Simulation summary

TiV3N4 (Pm-3m, no. 221) was studied in r²SCAN, where its unscreened Drude plasma energy equals 2.46 eV, its energy of the lowest-lying plasmon equals 12.20 eV, its quasi-static Q_LSPR (−ε1/ε2) at 633 nm equals 0.26, its solar absorptance at zero transmittance equals 46 %, its daylight transmission at 10 nm thickness equals 27 % and its ⟨ε2^inter⟩ (800–2500 nm) equals 24.